r²SCAN predicts that Sc2BeGeSi [Cmmm, orthorhombic] has a magnetic moment of 0.00 μB/atom. r²SCAN gives LaPt4Cd [P63mc] a density ρ of 15.07 g/cc, an energy above the convex hull of competing phases of 105 meV per atom, a cohesive energy of 5.41 eV/atom and a DOS at the Fermi level of 0.93 per eV per atom. r²SCAN predicts that Ba2ZnH6 [Fm-3m] has an atomic volume of 13.8 Å³ per atom. r²SCAN predicts that U5Co6B2 [P6/mmm, hexagonal] has a largest atom-resolved magnetic moment of 1.53 μ_B, a net magnetization of 0.13 T, a magnitude of the spin polarization at the Fermi level of 46 % and an E(lowest non-FM order) − E(FM) of -48 meV per magnetic atom. r²SCAN gives Ca13Pt2Cd2 [Immm, orthorhombic] a density ρ of 3.29 g/cc, a cohesive energy of 2.74 eV/atom and a DOS at the Fermi level of 0.74 per eV per atom. r²SCAN gives LiBeH3 [P2_1, monoclinic] a density ρ of 0.74 g/cc, an energy above the convex hull of competing phases of 26 meV per atom and a cohesive energy of 2.73 eV/atom. r2SCAN+rVV10 predicts that Bi2Sn2Se5 [P-3m1, trigonal] has a magnetic moment of 0.00 μB/atom. r2SCAN+rVV10 predicts that CaAlGeH [P4/nmm, tetragonal] has a density ρ of 3.42 g/cc, an energy above the convex hull of competing phases of 12 meV per atom and a cohesive energy of 3.64 eV/atom.